Computed values

Within PBE, orthorhombic ZnGeN2 (Pna21) (+3% uniaxial strain along [010], other dimensions held) is found to have an average nearest-neighbour interatomic distance of 1.939 Å, a distance from zinc to the closest atom in its first coordination shell of 2.081 Å and a longest center-to-vertex distance in the Zn coordination polyhedron of 2.113 Å.

bismuth(III) selenide (Pnma, no. 62) (biaxially strained by -3% in the (010) plane) was studied in LDA, where its electron effective mass equals 0.28 m0. In the lab, unstrained Bi2Se3 (trigonal, R-3m) shows an electron mass of 0.15 m_e (density-of-states).

manganese disulfide (Pa$\bar{3}$, no. 205) was studied in r2SCAN, where its electronic DOS in a window of about ±0.4 eV centered on the Fermi energy equals 0.186 states/eV per atom, its near-E$_F$ spin polarization equals -85.49 % and its maximum atom-resolved spin moment equals 1.182 μ_B. Experiment gives MnS2 (pyrite, Pa-3) an ordered moment of 5 μB (for Mn).

Within r2SCAN, BaSnZr$_2$O$_6$ (Cmcm, no. 63) is found to have a volume per atom of 15 A^3/atom.